Q: What does TASK give for an O vacancy near the interface of SiO2 on Si0.75Ge0.25(110) strained to Si (5.5 Å into the amorphous SiO2 from interface 2, at a site bonded to 2 Si) (remark: one site in one model; one charge is only metastable; the same calculation in HSE06 missed its lab check)?
A: The transition level above valence band of Si0.75Ge0.25 (+1/0) is -2.08 eV.

Task: estimate the TASK result for an interstitial H defect in the near-interface region of a HfO₂/SiO₂/Si₀.₇₅Ge₀.₂₅(001) stack with the Si₀.₇₅Ge₀.₂₅ strained to match Si (in the Si₀.₇₅Ge₀.₂₅ layer, 0.5 Å from its lower (001) boundary with SiO₂ (interface 4), +1 state bonded to 1 Si, -1 state to 1 Si) (remark: one site in one model; the same calculation in HSE06 missed its lab check).
Answer: transition level above valence band of Si0.75Ge0.25 (+1/-1) 0.17 eV

Task: estimate the HISS result for interstitial H near the interface of pseudomorphic Si₀.₇₅Ge₀.₂₅ on Si(001) (depth 8.3 Å in Si₀.₇₅Ge₀.₂₅ (interface 1), 2-fold Si coordination for q = +1, 1-fold for q = -1) (remark: one site in one model; the same calculation in HSE06 missed its lab check).
Answer: transition level above valence band of Si0.75Ge0.25 (+1/-1) 0.71 eV